Simulation summary

Crystal; Symmetry; System; Theory; Remark; Result
boron nitride; F-43m, #216; Va_B, M_tot = 3 μ_B at q = 0, M_tot = 2 μ_B at q = -1; r²SCAN; -; "ΔQ (0/-1) 0.46 amu^½ Å; maximum atomic displacement between charge states 0 and -1 0.05 angstrom"
monoclinic ZrO2; P21/c; Pb on Zr's site, net spin 1 μB at charge -1 and 0 μB at charge -2; r²SCAN; one charge is never the lowest (negative U); "ΔQ (-1/-2) 1.64 amu^½ Å; maximum atomic displacement between charge states -1 and -2 0.14 angstrom"
Zr on Al's site near the interface of amorphous ZrO2 on amorphous Al2O3; -; 0.8 Å into the amorphous Al2O3 from interface 1, at a site bonded to 5 O; HSE06; "one site in one model; the glass itself may hold the carrier; includes a wider rearrangement of the stack; not converged with the cell's size; this method missed its lab check; includes rebonding"; ΔQ (0/-1) 11.6 amu^½ Å
rutile GeO2; P42/mnm; N on O's site, net spin 0 μB at charge +3 and 1 μB at charge +2; HSE06; "it has rearranged away from the named sites; one charge is never the lowest (negative U); the same atoms are lower as another defect"; "ΔQ (+3/+2) 5.18 amu^½ Å; maximum atomic displacement between charge states +3 and +2 0.66 angstrom"